First-principles data

When NiBeMg5Se8 (Immm) is calculated with HSE06, the heat of formation is -0.98 eV atom⁻¹.
We ran SCAN+rVV10 on Ag2GaAsSe4 (I-4) and found that its heat of formation is -0.18 eV atom⁻¹.